{"formula": "Nb2WTiO8", "sg": "Cmmm, orthorhombic", "xc": "DFT-PBEsol", "formation enthalpy [eV atom⁻¹]": -2.55}
{"formula": "ZnHgSSe", "sg": "P3m1, trigonal", "xc": "DFT-PBEsol", "formation enthalpy [eV atom⁻¹]": -0.43}
{"formula": "YBiO3", "sg": "P-3m1, trigonal", "xc": "MACE-MPA-0 (machine-learned potential)", "formation enthalpy [eV atom⁻¹]": -2.47}
{"formula": "Cu2S3", "sg": "R-3m, rhombohedral", "xc": "rVV10", "remark": "doubtful: the reference from which the result counts may be unsound", "formation enthalpy [eV atom⁻¹]": -0.08}